{"compound": "CuO", "space_group": "P4/mbm", "method": "r2SCAN+U", "crystal density [g/cm³]": 6.48, "ΔE vs. competing phases [meV per atom]": 58, "observed": "CuO (C2/c): density 6.5 g/cm³ (298 K)"}
{"compound": "MgTlAlGeAs4", "space_group": "I-4", "method": "HSE06 hybrid DFT", "theoretical smallest direct gap [eV]": 1.11}
{"compound": "Mn2SnS4", "space_group": "Cmmm", "method": "r2SCAN meta-GGA", "crystal density [g/cm³]": 4.21, "ΔE vs. competing phases [meV per atom]": 19, "cohesive energy [eV atom⁻¹]": 3.91, "observed": "Mn2SnS4 (tetragonal): density 4.15 g/cm³ (calculated from X-ray cell)"}
{"compound": "Cu4MgNb2Te8", "space_group": "C2", "method": "r2SCAN meta-GGA", "net magnetic moment μ [μB per atom]": 0.00}
{"compound": "V3MoN4", "space_group": "P63/mmc", "method": "r2SCAN meta-GGA", "compression modulus [GPa]": 328}
{"compound": "Ac4Bi2O3", "space_group": "P4_2/nnm", "method": "r2SCAN+rVV10", "crystal density [g/cm³]": 9.19, "ΔE vs. competing phases [meV per atom]": 47, "cohesive energy [eV atom⁻¹]": 5.78, "density of states at the Fermi level [per eV per atom]": 0.41}
{"compound": "ScMo2C2H", "space_group": "P-3m1", "method": "r2SCAN meta-GGA", "net magnetic moment μ [μB per atom]": 0.00}
{"compound": "SrRh2B3", "space_group": "I4/mmm", "method": "DFT (PBEsol)", "enthalpy of formation [eV atom⁻¹]": -0.26}
{"compound": "MgGa6Al5Nb3O24", "space_group": "Cm", "method": "r2SCAN meta-GGA", "theoretical bandgap energy [eV]": 1.25}
{"compound": "ScW2C3", "space_group": "R-3m", "method": "r2SCAN meta-GGA", "G [GPa]": 129, "elastic modulus [GPa]": 339}
{"compound": "CdIn3AsSe4", "space_group": "P1", "method": "r2SCAN+rVV10", "minimum optical phonon frequency at q = 0 [cm^-1]": 55, "ω_max(Γ) with LO–TO splitting [cm^-1]": 240, "largest principal static dielectric constant": 11.2}
{"compound": "Ag3NSeO3", "space_group": "R3c", "system": "(10-11) surface", "method": "r2SCAN meta-GGA", "γ_surf [J/m^2]": 0.50}
{"compound": "Cu2MnTe2", "space_group": "R-3m", "method": "HSE06+D3", "mean atomic volume [Å³/atom]": 20.5}
{"compound": "Ta5W4B2", "space_group": "Cmmm", "method": "r2SCAN meta-GGA", "mean atomic volume [Å³/atom]": 14.7}
{"compound": "LiCuO2", "space_group": "I4/m", "method": "r2SCAN+U", "theoretical smallest direct gap [eV]": 1.59}
{"compound": "NiAs-type AlAs", "method": "r2SCAN meta-GGA", "crystal density [g/cm³]": 4.68, "ΔE vs. competing phases [meV per atom]": 318, "cohesive energy [eV atom⁻¹]": 3.54, "density of states at the Fermi level [per eV per atom]": 0.14, "observed": "AlAs (F-43m): density 3.79 g/cm³ (298 K), cohesive energy 178 kcal/mol (four-coordinate structure)"}